Compound & Space group & System & Method & Remark & Result \\
\hline
SnSi7C8 & P3m1 & +2.25% shear strain between [11-20] and [0001] & PBE & - & average nearest-neighbor distance 1.905 Å; minimum first-shell distance around C 1.856 Å; longest C bond length in the first coordination shell 2.058 Å \\
ordered In$_{0.5}$Ga$_{0.5}$N & No. 156 & +1.2% isotropic strain within the (0001) plane & PBEsol & - & V/N 13.6 A^3/atom \\
Ca$_{2}$Cd$_{3}$As$_{3}$ & No. 99 & - & SevenNet-0 (machine-learned potential) & doubtful: it relaxed to a cell whose proportions differ from the given one's by over 8%; without LO-TO splitting & ω$_{max}$(Γ) 179 cm-1 \\
HfW$_{3}$O$_{8}$ & No. 12 & - & PBEsol & - & V/N 11.4 A^3/atom \\
TiMo & No. 166 & - & PBEsol & - & ΔH$_{f}$ 0.17 eV atom⁻¹ \\
Ti2VS4Se2 & P3m1 & -3% biaxial strain in the (0001) plane & PBE+D3(BJ) & - & DOS near E$_{F}$ (about ±0.2 eV) 0.404 states/eV per atom; spin polarization near the Fermi level 0.27 %; maximum local spin moment 0.596 Bohr magnetons; average in-plane stress (σ$_{xx}$ + σ$_{yy}$)/2 (tensile > 0) -4.110 GPa \\
CaSrZr$_{2}$O$_{6}$ & No. 38 & - & rigid-ion Morse (force field) & without LO-TO splitting & ω$_{max}$(Γ) 909 cm-1 \\
ScIn$_{2}$GaO$_{6}$ & No. 146 & +1.5% isotropic strain within the (0001) plane & PBEsol & - & reciprocal of the direction-averaged inverse hole effective mass 1.701 m_e; energy difference ΔE with respect to the unstrained lattice 5.343 meV per atom; average in-plane stress (σ$_{xx}$ + σ$_{yy}$)/2 (tensile > 0) 5.065 GPa \\
NiMoP$_{2}$ & No. 194 & uniaxially strained by +2.4% along [0001], zero transverse strain & PBE & - & DOS near E$_{F}$ (about ±0.2 eV) 0.322 states/eV per atom; energy difference ΔE with respect to the unstrained lattice 7.923 meV per atom; σ (uniaxial, tension positive) 7.406 GPa \\
Pb6CdZnSe8 & P2/m & - & PBE & - & ΔH$_{f}$ -0.52 eV atom⁻¹ \\
YInN$_{2}$ & No. 164 & - & PET-OMat-S (machine-learned potential) & - & C$_{44}$ 84.40 GPa; Poisson's ratio (Hill) 0.249; v$_{L}$ (polycrystal) 6.346 km s⁻¹; polycrystalline transverse sound velocity 3.667 km s⁻¹; θ$_{D}$ from elastic constants 504.2 K \\
ZnLu$_{2}$O$_{4}$ & No. 139 & - & PBEsol & - & electron effective mass m* 0.33 m_e \\
BaCaCd2O4 & P4/mmm & - & PBE & - & lattice constant a 4.391 Å; cell parameter along the c axis 6.937 Å; ρ 5.787 g/cc; average nearest-neighbor distance 2.347 Å \\
HfVO4 & Pc & - & r2SCAN & doubtful: it includes the strain energy of another functional's geometry & ΔH$_{f}$ -3.21 eV atom⁻¹ \\
AuCu3In2 & P-6m2 & - & revPBE & - & calculated VBM–CBM gap 0.00 eV \\
WS3 & Pm-3m & - & PBE & - & DOS near E$_{F}$ (about ±0.2 eV) 0.628 states/eV per atom; mean magnitude of the group velocity on the Fermi surface 5.451 10⁵ m/s \\
Cu$_{6}$Ir$_{3}$Pt & No. 187 & - & PBEsol & - & V/N 12.9 A^3/atom \\
Fe$_{7}$Mn & No. 65 & - & PBE & - & calculated VBM–CBM gap 0.00 eV \\
FePTe$_{3}$ & - & two-dimensional structure & LDA & - & electron affinity χ 4.88 eV \\
InGe & No. 119 & - & r2SCAN & - & V/N 22.6 A^3/atom \\
HgZn$_{5}$S$_{6}$ & No. 156 & - & PBE & - & reciprocal of the direction-averaged inverse hole effective mass 0.521 m_e \\
Cs2FeGaS4 & C2 & -1.5% biaxial strain in the (001) plane & WC & doubtful & electron effective mass m* 3.58 m_e \\
Mo$_{5}$RuAl$_{2}$ & No. 115 & -1.6% isotropic strain within the (110) plane & SevenNet-0 (machine-learned potential) & - & V/N 15.1 A^3/atom \\
YScAlN$_{3}$ & No. 12 & - & MS2 & - & electron effective mass m* 0.32 m_e \\
Nb$_{3}$VO$_{8}$ & No. 10 & - & r²SCAN+rVV10 & - & magnetic moment per atom 0.25 μ_B/atom \\
Hf$_{4}$CoCu & No. 12 & -1.5% axial strain in the [010] direction & PBE & - & magnetic moment per atom 0.13 μ_B/atom \\
Al4P2AsSb & R3m & - & r2SCAN & - & softest optical mode frequency at q = 0 (negative if unstable) 54.51 cm-1 \\
CsRbW$_{4}$N$_{12}$ & No. 216 & in the unit cell of CsRbW$_{4}$O$_{12}$ & LDA & - & DOS near E$_{F}$ (about ±0.4 eV) 0.782 states/eV per atom \\
CoZnO$_{2}$ & No. 156 & +1.5% isotropic strain within the (0001) plane & PBE & not the ground state & lattice constant a 3.289 Å; cell parameter along the c axis 5.238 Å; ρ 5.288 g/cc; average nearest-neighbor distance 1.993 Å; minimum first-shell distance around O 1.988 Å; longest O bond length in the first coordination shell 2.011 Å \\
ordered Sn$_{1.5}$Ge$_{1.5}$N$_{4}$ & No. 146 & - & PET-OMAD-S (machine-learned potential) & - & ΔH$_{f}$ 0.09 eV atom⁻¹ \\
RuCo2NiSi8 & Cmmm & -1% biaxial strain in the (001) plane & GFN1-xTB (tight binding) & doubtful: it relaxed to a cell whose proportions differ from the given one's by over 8% & energy difference ΔE with respect to the unstrained lattice 1.362 meV per atom; average in-plane stress (σ$_{xx}$ + σ$_{yy}$)/2 (tensile > 0) -1.528 GPa \\
RbSbRu2O6 & P4/mmm & - & PBE & - & calculated VBM–CBM gap 0.00 eV \\